Simulation summary

Within rev-vdW-DF2//r2SCAN+rVV10, the reaction MoCl5 → MoCl4* + Cl* at a full inhibitor layer of octylphosphonic acid (bound by OctPO3H2 → OctPO3H2*; 4.5 per nm²), less one molecule per cell, on amorphous Al2O3 with 7.2 OH per nm² (1.11 nm² cell) (remark: not checked against measurements; an unconfirmed saddle; one patch of a glass that a learned potential made; the reference layer relaxed to a lower form; the slab has a lower form) is found to have a saddle-point energy relative to the isolated reactants of 1.04 eV, an E_TS − E_IS, with the adsorbed state as initial state (IS) of 1.96 eV and a shift of the transition-state energy by the inhibitor, inhibited less uninhibited surface, each at its best site of 2.45 eV.

Within optB88-vdW//r2SCAN+rVV10, the reaction O-H* + LaCp3 → O-La(C5H5)2* + CpH (LaCp3 = tris(cyclopentadienyl)lanthanum) at a full inhibitor layer of (dimethylamino)trimethylsilane (bound by SiMe3(NMe2) + H* → SiC3H9* + C2H7N; 2.5 per nm²) on amorphous HfO2 surface with an OH density of 6.7 nm⁻² (1.19 nm² surface unit cell) (remark: not checked against measurements; one patch of a glass that a learned potential made) is found to have a saddle-point energy relative to the isolated reactants of 0.74 eV, an E_TS − E_IS, with the adsorbed state as initial state (IS) of 2.11 eV, a shift of the transition-state energy by the inhibitor, inhibited less uninhibited surface, each at its best site of 2.05 eV, a reaction energy before product desorption, relative to the separated reactants of 0.29 eV and an overall reaction energy, separated reactants to separated products of -0.41 eV.

Within r2SCAN+rVV10, the reaction O-[C3H9Si]* + GaMe3 → O-GaMe2* + [C3H9Si]Me (GaMe3 = trimethylgallium) at a full inhibitor layer of (dimethylamino)trimethylsilane (bound by SiMe3(NMe2) + H* → SiC3H9* + C2H7N; 2.8 per nm²) on amorphous SiO2 surface with an OH density of 4.1 nm⁻² (1.45 nm² surface unit cell) (remark: not checked against measurements; one patch of a glass that a learned potential made; the slab has a lower form) is found to have a saddle-point energy relative to the isolated reactants of 1.57 eV, an E_TS − E_IS, with the adsorbed state as initial state (IS) of 2.09 eV, a reaction energy before product desorption, relative to the separated reactants of -0.14 eV and an overall reaction energy, separated reactants to separated products of 0.26 eV.

The reaction [C6H6N]* + Hf(NMe2)4 → NMe2* + [C6H6N]Hf(NMe2)3 (Hf(NMe2)4 = tetrakis(dimethylamido)hafnium) at a full inhibitor layer of aniline (bound by aniline → C6H6N* + ½ H2; 3.5 per nm²), less one molecule per cell, on (110)-oriented W with a (2×1) superstructure of O in threefold hollows (one O per two surface W atoms) (1.70 nm² surface unit cell) was studied in rev-vdW-DF2//r2SCAN+rVV10 (remark: not checked against measurements; from a constrained structure, not a true saddle), where its saddle-point energy relative to the isolated reactants equals 1.27 eV and its E_TS − E_IS, with the adsorbed state as initial state (IS) equals 2.17 eV.

Within optB88-vdW//r2SCAN+rVV10, the reaction [C6H5N]H* + Hf(NMe2)4 → [C6H5N]Hf(NMe2)3* + HNMe2 (Hf(NMe2)4 = tetrakis(dimethylamido)hafnium) at a full inhibitor layer of aniline (bound by aniline + OH* → C6H6N* + H2O; 3.3 per nm²) on hydroxylated hexagonal La2O3(0001), with 10.0 OH per nm² (1.20 nm² cell) (remark: not checked against measurements; a higher saddle may lie on the way; an unconfirmed saddle; other bonds change too; the slab has a lower form; the surface has many forms, and lower ones may exist; the true top may be higher) is found to have a saddle-point energy relative to the isolated reactants of 0.65 eV and an E_TS − E_IS, with the adsorbed state as initial state (IS) of 1.67 eV.

Within rev-vdW-DF2//r2SCAN+rVV10, the reaction Ru(EtCp)2 → C14H17Ru* + H* (by C-H scission; Ru(EtCp)2 = bis(ethylcyclopentadienyl)ruthenium) at a full inhibitor layer of bis(dimethylamino)dimethylsilane (bound by SiMe2(NMe2)2 + H* → SiC4H12N* + C2H7N; 2.0 per nm²), less one molecule per cell, on amorphous MoO3 with 4.1 OH per nm² (a model of molybdenum's native oxide) (1.46 nm² cell) (remark: not checked against measurements; from a constrained structure, not a true saddle; one patch of a glass that a learned potential made) is found to have a saddle-point energy relative to the isolated reactants of 0.52 eV and a shift of the transition-state energy by the inhibitor, inhibited less uninhibited surface, each at its best site of 0.27 eV.

The reaction Ru(tmm)(CO)3 → Ru(tmm)(CO)2* + CO* (Ru(tmm)(CO)3 = tricarbonyl(trimethylenemethane)ruthenium) at a full inhibitor layer of isopropanol (bound by iPrOH → C3H7O* + ½ H2; 5.0 per nm²), less one molecule per cell, on bare TiN(100) slab (1.78 nm² surface unit cell) was studied in optB88-vdW//r2SCAN+rVV10 (remark: not checked against measurements; from a constrained structure, not a true saddle; the top may be a constrained point on the way into the layer), where its saddle-point energy relative to the isolated reactants equals 0.69 eV and its shift of the transition-state energy by the inhibitor, inhibited less uninhibited surface, each at its best site equals 1.26 eV.

Within optB88-vdW//r2SCAN+rVV10, the reaction Hf(NEtMe)4 → Hf(NEtMe)3* + NEtMe* (Hf(NEtMe)4 = tetrakis(ethylmethylamido)hafnium) on amorphous InGaZnO4 surface with an OH density of 6.9 nm⁻² (2.33 nm² surface unit cell) (remark: r2SCAN+rVV10 missed its lab check on barriers; a higher saddle may lie on the way; a lower path may exist; one patch of a glass that a learned potential made; the slab has a lower form) is found to have a saddle-point energy relative to the isolated reactants of -1.52 eV.

Within r2SCAN+rVV10, the reaction Ru(tmm)(CO)3 → Ru(tmm)(CO)2* + CO* (Ru(tmm)(CO)3 = tricarbonyl(trimethylenemethane)ruthenium) at a full inhibitor layer of aniline (bound by aniline → C6H6N* + ½ H2; 4.0 per nm²), less one molecule per cell, on (0001)-oriented Ru with a (2×2) superstructure of hcp-bound O (one O per four surface Ru atoms) (1.76 nm² surface unit cell) (remark: not checked against measurements; a higher saddle may lie on the way; from a constrained structure, not a true saddle; the top may be a constrained point on the way into the layer) is found to have a saddle-point energy relative to the isolated reactants of -0.75 eV and a shift of the transition-state energy by the inhibitor, inhibited less uninhibited surface, each at its best site of 2.07 eV.

The reaction O-H* + TiCl4 → O-TiCl3* + HCl at a full inhibitor layer of (dimethylamino)trimethylsilane (bound by SiMe3(NMe2) + H* → SiC3H9* + C2H7N; 3.4 per nm²), less one molecule per cell, on amorphous TiO2 with 4.1 OH per nm² (1.46 nm² cell) was studied in optB88-vdW//r2SCAN+rVV10 (remark: not checked against measurements; one patch of a glass that a learned potential made), where its saddle-point energy relative to the isolated reactants equals -0.25 eV, its E_TS − E_IS, with the adsorbed state as initial state (IS) equals 0.68 eV, its shift of the transition-state energy by the inhibitor, inhibited less uninhibited surface, each at its best site equals 0.75 eV, its reaction energy before product desorption, relative to the separated reactants equals -0.83 eV and its overall reaction energy, separated reactants to separated products equals -0.48 eV.

The reaction O-[C5H13O2Si]* + HfCl4 → O-HfCl3* + [C5H13O2Si]Cl at a full inhibitor layer of trimethoxy(propyl)silane (bound by Si(nPr)(OMe)3 + H* → SiC5H13O2* + CH4O; 2.0 per nm²) on amorphous WO3 with 4.1 OH per nm² (a model of tungsten's native oxide) (1.46 nm² cell) was studied in ωB97M-V//r2SCAN+rVV10 (remark: not checked against measurements; from a constrained structure, not a true saddle; one patch of a glass that a learned potential made), where its saddle-point energy relative to the isolated reactants equals 1.22 eV and its E_TS − E_IS, with the adsorbed state as initial state (IS) equals 2.32 eV.

Within optB88-vdW//r2SCAN+rVV10, the reaction MoO2Cl2 → MoO2Cl2* (between the inhibitors) at a full inhibitor layer of hexanethiol (bound by HexSH → C6H13S* + ½ H2; 5.9 per nm²), less one molecule per cell, on clean Mo(110) surface (1.54 nm² surface unit cell) (remark: not checked against measurements; the inhibitors move aside, over an unknown barrier; the reference layer relaxed to a lower form; the top may be a constrained point on the way into the layer) is found to have a saddle-point energy relative to the isolated reactants of -0.26 eV.

The reaction MoO2Cl2 → MoO2Cl* + Cl* at a full inhibitor layer of acetic acid (bound by AcOH → C2H3O2* + ½ H2; 7.2 per nm²) on clean Pt(111) surface (1.67 nm² surface unit cell) was studied in r2SCAN+rVV10 (remark: not checked against measurements; an inhibitor lifts off the surface, over an unknown barrier; from a constrained structure, not a true saddle; includes a rearrangement of the surface; the inhibitors move aside, over an unknown barrier; the top may be a constrained point on the way into the layer), where its saddle-point energy relative to the isolated reactants equals 0.39 eV and its shift of the transition-state energy by the inhibitor, inhibited less uninhibited surface, each at its best site equals 1.98 eV.

The reaction Ru(chd)(CO)2* + H2 → RuH(CO)2(chd·H)* (and then RuC8H10O2 leaves to the gas) on β-Si3N4(0001) with 6.0 OH and 6.0 NH per nm², carrying the product of Ru(chd)(CO)3 → Ru(chd)(CO)2* + CO (1.50 nm² surface unit cell) was studied in optB88-vdW//r2SCAN+rVV10 (remark: not checked against measurements; a higher saddle may lie on the way; a lower path may exist; an unconfirmed saddle; the reference surface relaxed to a lower form; the saddle may be that of another motion; the slab has a lower form), where its saddle-point energy relative to the isolated reactants equals 0.78 eV.

The reaction MoF6 → MoF5* + F* on native-oxide model for ruthenium consisting of a disordered RuO2 layer on Ru(0001) with 3.8 OH per square nanometre (1.57 nm² surface unit cell) was studied in RPBE//r2SCAN+rVV10 (remark: r2SCAN+rVV10 missed its lab check on barriers; a structure isn't fully relaxed; an approximate top, which may be no true saddle; an unconfirmed saddle; its electronic state is in doubt; one patch of a glass that a learned potential made; the saddle may be that of another motion), where its saddle-point energy relative to the isolated reactants equals 0.89 eV.

The reaction O-[C3H9Si]* + MoCl5 → O-MoCl4* + [C3H9Si]Cl at a full inhibitor layer of (dimethylamino)trimethylsilane (bound by SiMe3(NMe2) + H* → SiC3H9* + C2H7N; 2.8 per nm²) on hydroxylated (0001) face of hexagonal wurtzite ZnO with OH in bridging positions at 5.6 groups per nm² (1.44 nm² surface unit cell) was studied in r2SCAN+rVV10 (remark: not checked against measurements; a surface atom is drawn up, over an unknown barrier; may be too low, as electrons probably enter the slab's coarsely sampled conduction band; other bonds change too; the polar slab has an unscreened field; the top may be a constrained point on the way into the layer), where its saddle-point energy relative to the isolated reactants equals 0.73 eV.